Crystal  Space group  System  Functional  Remark  net spin moment [μB/atom]
RuLaBa2O6  R-3  biaxially strained by +1.5% in the (0001) plane  DFT (PBEsol)  not the ground state  0.30
Ir2VTiO8  Immm  -  DFT (PBEsol)  -  0.04
In2NiCo2  R3m  in the unit cell of Co2NiAl2  r2SCAN+rVV10  -  0.51
VPbO2H  P4/mmm  -  DFT (PBEsol)  not the ground state  0.28
AuCuDy2  Fm-3m  -  DFT (r2SCAN)  -  2.42
Cr2SiMoC4  P3m1  -  DFT (PBEsol)  -  0.32
Co4NiPd3Si4  I-42m  on the lattice of Pt4NiPd3Si4  DFT (PBEsol)  -  0.22
Mn6Zn2CN  Fm-3m  -  hybrid DFT (HSE06)  -  2.26